DFT results

LAK gives Sn3O4 (P21/c) (uniaxially strained by +1.5% along [001]) a calculated min. direct gap of 2.490 eV.
r²SCAN gives BaNiO3-type TiBaSe3 (uniaxially strained by +1% along [0001]) (remark: doubtful) a density of states N(E) averaged over approximately EF ± 0.2 eV of 0.244 states/eV per atom.
WC predicts that GaFe5V4 (P4/mmm) has a magnetization M of 0.23 μB per atom.
r²SCAN predicts that Co2FeB (Pnma) (ε_biax = -1.2% in the (010) plane) has a maximum distance from Fe to its first-shell neighbors of 2.124 Å and a strain component in the direction normal to (010) of 1.092 %.
vdW-DF-cx predicts that RuHf6TeSe (P-6) has a density of states N(E) averaged over approximately EF ± 0.2 eV of 0.590 states/eV per atom.
r2SCAN0 predicts that CrPO4 (Cmcm) (at 15 GPa) has a calculated energy gap of 5.29 eV.
GGA-PBEsol gives SnBi2CaO6 (P-6m2) a mh* (harmonic average over directions) of 1.693 m_0.
GGA-PBEsol gives ilmenite-type ZnTiO3 (R-3) (+1% uniaxial strain along [0001]) a volume of 10.3 Å³ per atom.